formula; space group; case; method; result
ordered Ga0.5Al0.5P; R3m; (11-20) surface, 5.8 Å film; GGA-PBEsol; surface formation energy 1.0 J/m^2
monoclinic CsHSO4; -; F_O (site 3 of 4), 1 in 16; GGA-PBEsol; "net spin magnetisation per cell 1 μ_B; highest spin magnetic moment among all atomic sites 0.099 μ_B"
Ir2 P1; -; (111)-oriented slab, about 10 Å thick, with Ru for the outermost Ir; optB88-vdW; mean density of states in a window of roughly ±0.2 eV centred on E_F 0.805 states/eV per atom
Ni5 Pd1; -; (100)-oriented slab, about 8 Å thick ({110} on the underlying cubic axes), with Pt for the outermost Ni; PBE+rVV10L; "mean density of states in a window of roughly ±0.2 eV centred on E_F 1.473 states/eV per atom; near-E_F spin polarization -54.29 %; highest spin magnetic moment among all atomic sites 0.762 μ_B"
Al5 In1 N6; P31m; (10-10) surface, 9.6 Å film; r²SCAN; ionization energy 6.3 eV
As2 In4 N1 P1; R3m; (11-20) surface, 6.1 Å film; GGA-PBEsol; E_vac − E_CBM 4.5 eV
B4 Lu1 Ti1; Immm; -; GGA-PBEsol; average distance between Ti and its 12 nearest neighbours 2.482 angstrom
In1 Li4 Na2 Sb1; R-3m; v_Na⁰, 32-atom cell; GGA-PBEsol; mean density of states in a window of roughly ±0.4 eV centred on E_F 0.339 states/eV per atom
AgPtAu; C2/c; -; EAM (force field); cell volume per atom 16 A^3/atom
InGaSe2; P3m1; -; LDA; cell volume per atom 26 A^3/atom
Bi5 Ga6 Sb1; Pmm2; v_Ga⁰ (site 4 of 4), 24-atom cell; r²SCAN; mean density of states in a window of roughly ±0.4 eV centred on E_F 0.339 states/eV per atom
Ga6 Se5 Te1; Cm; two-dimensional structure, 1 layer; r2SCAN+D3(BJ); "average nearest-neighbor distance ⟨d_NN⟩ 2.459 angstrom; geometric thickness (center to center of the outermost atoms) 4.976 angstrom; unit cell dimension a 3.815 angstrom; unit-cell edge length b 19.73 angstrom"